First-principles data

When the (010) facet of Ag3P11 in Cm is calculated with DFT (r2SCAN), the surface energy is 0.50 J m⁻².
When Rb2Cu2ThSe4 in C2/m is calculated with DFT (r2SCAN), the formation energy per atom is -1.31 eV/atom.
When CdAs2 in P2_1/c is calculated with r²SCAN+rVV10, the shear modulus is 20 GPa and the modulus of elasticity is 53 GPa.
We ran RPBE on the (101) facet of CuGa in Pnma and found that its surface energy is 0.63 J m⁻².